Computed values

Within PET-OMAD-S (machine-learned potential), rhombohedral ordered BaS0.5Se0.5 in R-3m is found to have a bulk modulus B_0 of 41 GPa.

tetragonal intermetallic Mo3IrPt2 in P4/mmm was studied in SCAN (remark: doubtful: it includes the strain energy of another functional's geometry), where its formation energy per atom equals -0.40 eV per atom.

tetragonal intermetallic V2MoRh in P4/mmm was studied in r2SCAN+SOC, where its V/N equals 13.9 Å³/atom.

Within r²SCAN, trigonal ordered Sn0.375Ge0.25Si0.375 in P3m1 is found to have a formation energy per atom of 0.18 eV per atom.

Within r²SCAN, orthorhombic ordered Zr1.5Ti0.5Pd in Amm2 is found to have a V/N of 19.0 Å³/atom.

Within r²SCAN, hexagonal mercury telluride (HgTe) in P6_3/mmc (same cell size and shape as PbTe) is found to have a density of electronic states g(E) within roughly 0.2 eV on either side of the Fermi level of 0.593 states/eV per atom and an average Fermi velocity of 4.459 10⁵ m/s.

Sr4Mg2BiAsSb2 in Pm (on the lattice of Ba4Mg2BiAsSb2) was studied in HSE06 (remark: without LO-TO splitting), where its highest Γ-point phonon frequency equals 264 cm^-1.

TaZr3C4 in Pm-3m was studied in HSE06 (remark: doubtful: it includes the strain energy of another functional's geometry), where its formation energy per atom equals -0.96 eV per atom.